We ran PET-OMat-S (machine-learned potential) on Rh3Pt12Cu (space group P4/mmm) and found that its Voigt–Reuss–Hill shear modulus is 68.08 GPa, its E_Hill is 185.9 GPa, its elastic constant C11 is 295.2 GPa, its elastic constant C12 is 200.3 GPa, its elastic constant C13 is 197.8 GPa and its elastic constant C33 is 291.8 GPa. When MgNi2Al (110) (space group P4/mmm, #123) (thickness t = 8.1 Å) is calculated with LDA, the electron work function is 4.48 eV. We ran HSE06 on GaAlB2P4 (010) (space group Cm, #8) (thickness t = 3.5 Å) and found that its electron affinity χ is 3.93 eV. We ran r²SCAN on Mo3Rh (space group Pm-3n) and found that its ν_VRH is 0.333, its longitudinal acoustic velocity (polycrystalline average) is 6.285 km/s, its transverse sound velocity vt of the polycrystalline aggregate is 3.143 km/s and its elastic Debye temperature θD is 423.3 K.